Computed values

crystal	system	method	remark	result
amorphous HfO2 on amorphous Al2O3	O atom (bonded to 3 Al at 1.76 to 1.83 Å; 2.5 Å from the defect's centre; 3.8 Å into the amorphous Al2O3 from the other interface) at an O vacancy (charge +2; 5.1 Å into the amorphous Al2O3 from the interface) in a stack	HSE06 ΔSCF	atoms' shifts narrowly missed their lab check; one small model of the interface; includes a wider rearrangement of the stack	O 1s BE shift vs. the same atom without the defect 0.60 eV
Ge(110), with one H on each top Ge atom	etch step (*Ge)(*GeH)2Ge• + SF4(g) → (*Ge)(*GeH)2GeF + SF3(g) (the dangling bond taking F from SF4), 1.36 nm² cell	transition-state theory on HSE06-D3(BJ)//r²SCAN+rVV10	this method missed its lab check on barriers; semilocal DFT tends to lower or remove radicals' barriers	decadic logarithm of the barrier-crossing frequency per vacant site in s⁻¹ from the gas at 1 Torr and 25 °C -3.2; decadic logarithm of the barrier-crossing frequency per vacant site in s⁻¹ from the gas at 1 Torr and 250 °C -1.1; decadic logarithm of the barrier-crossing frequency per vacant site in s⁻¹ from the gas at 1 Torr and 600 °C 0.3; log base 10 of the per-second reaction rate constant of the adsorbed species at 25 °C 3.6; log base 10 of the per-second reaction rate constant of the adsorbed species at 250 °C 7.5; log base 10 of the per-second reaction rate constant of the adsorbed species at 600 °C 9.7